At the rev-vdW-DF2 level, SiH2I2 on Si-precovered (11.8 nm⁻²), Si-terminated TaSi2(10-12) (in-plane cell area 1.53 nm²) shows a r(I–Si) within the adsorbate of 2.47 Å and a r(Si–H) within the adsorbate of 1.49 Å.